Simulation summary

Calculations on Ti3Mo5 in P-4m2, no. 115 with r²SCAN yield a DOS near E_F (about ±0.2 eV) of 1.138 states/eV per atom.
With r2SCAN+SOC, we obtain for BaZr2As2 in I4/mmm, no. 139 a DOS near E_F (about ±0.2 eV) of 0.701 states/eV per atom.
Calculations on Ta7Pt in I4/mmm, no. 139 (ε = -1.5% along [100], all other strain components zero) with r²SCAN yield a DOS near E_F (about ±0.2 eV) of 0.658 states/eV per atom, an E_strain of 4.176 meV atom⁻¹ and an axial stress under uniaxial loading (tensile positive) of -5.217 GPa.
With HISS, we obtain for Cr3Si-type Mo3Sn ((001) biaxial strain, ε = -1%) a DOS near E_F (about ±0.2 eV) of 0.455 states/eV per atom, an E_strain of 5.612 meV atom⁻¹ and a mean in-plane stress (negative in compression) of -5.655 GPa.
Calculations on Mo4AlSiN2 in P-6m2, no. 187 with HSE yield a DOS near E_F (about ±0.2 eV) of 0.579 states/eV per atom.
With N12, we obtain for MgRh2Ga in Fm-3m, no. 225 a DOS near E_F (about ±0.2 eV) of 0.299 states/eV per atom and an average Fermi velocity of 7.508 10⁵ m/s.
Calculations on RhPt in R-3m, no. 166 with OFR2 yield a DOS near E_F (about ±0.2 eV) of 1.663 states/eV per atom and an average Fermi velocity of 4.279 10⁵ m/s.
Calculations on Zn2ScPd2 in C2/m, no. 12 with GGA-PBEsol yield a DOS near E_F (about ±0.2 eV) of 0.407 states/eV per atom, a direction-averaged Drude plasma frequency of 4.474 eV and a mean ρ_0 × λ over crystal directions of 14.52 10⁻¹⁶ Ω m².